DFT results

r²SCAN run on FrLa(SeO3)2 (C2/c) finished: nearest-neighbour bond length d(Se–O) = 1.69 Å, nearest-neighbour bond length d(La–O) = 2.47 Å, nearest-neighbour bond length d(Fr–O) = 3.04 Å
r²SCAN+U run on Co2Pd2O7 (Fd-3m) finished: nearest-neighbour bond length d(Pd–O) = 1.96 Å, nearest-neighbour bond length d(Co–O) = 2.08 Å
r²SCAN run on Sc3CoGa5 (P-62m) finished: nearest-neighbour bond length d(Co–Ga) = 2.54 Å, minimum Ga–Ga interatomic distance = 2.57 Å, nearest-neighbour bond length d(Sc–Co) = 2.65 Å
r²SCAN+rVV10 run on Ac₆MnSi₂S₁₄ (P3, No. 143) finished: nearest-neighbour bond length d(Si–S) = 2.10 Å, nearest-neighbour bond length d(Mn–S) = 2.64 Å, nearest-neighbour bond length d(Ac–S) = 2.95 Å